acetic acid adsorbed on bare Pd(111), coverage 0.95 per nm², intact by vdW-DF2 => minimum O-Pd distance between adsorbate O and surface Pd 2.35 Å